DFT results

Formula	Space group	Theory	Remark	Result
TiMoIr2Co4	Amm2, orthorhombic	r²SCAN	-	density of states within about 0.2 eV of the Fermi level 0.704 states/eV per atom; shear modulus (Hill average) 149.9 GPa; Young's modulus (Hill average) 382.7 GPa; Poisson's ratio (Hill average) 0.277; longitudinal speed of sound in a polycrystal 6.156 km/s; transverse speed of sound in a polycrystal 3.421 km/s
Mg4CdHgS6	P1	BLYP+D3	doubtful: it includes the strain energy of another functional's geometry	formation energy -1.5 eV per atom
C4H6N2Te3	P21/c	rVV10	-	hole mass (harmonic mean over directions) 1.188 m_e
Sc4C3P	R-3m, rhombohedral	GGA-PBEsol	-	lowest optical phonon at the zone centre (negative if imaginary) 116.5 cm⁻¹